{"formula": "amorphous SiO2 with 4.1 OH per nm²", "case": "C atom (in C4H10OSi; bonded to 2 H and 2 C) of the adsorbed product of the step O-H* + O-Si(nPr)(OMe)2* → (O)2Si(nPr)(OMe)* + MeOH (earlier: Si(nPr)(OMe)3 binds at O-H and loses OMe as MeOH), coverage 0.69 per nm²", "xc": "r2SCAN ΔSCF on r2SCAN+rVV10 geometries", "remark": "not checked against measurements; one small patch, and a learned potential made the glass; the surface is metastable, as it has a lower form; the product may have lower forms", "core-level C 1s binding-energy shift (relative to C bonded to 2 H and 2 C in gaseous Si(nPr)(OMe)3) [eV]": 0.26, "initial-state part of the C 1s shift (relative to C bonded to 2 H and 2 C in gaseous Si(nPr)(OMe)3) [eV]": 0.74, "final-state (screening) part of the C 1s shift (relative to C bonded to 2 H and 2 C in gaseous Si(nPr)(OMe)3) [eV]": -0.48}